ordered SnS<sub>0.5</sub>Se<sub>1.5</sub> (space group P-3m1), P-3m1 order with 25% unlike pairs
functional: HSE06@PBE
calculated band gap E<sub>g</sub>: 1.2 eV

GaTiTaO6 (space group P42nm), at 2.5 GPa
functional: r2SCAN0
calculated band gap E<sub>g</sub>: 4.5 eV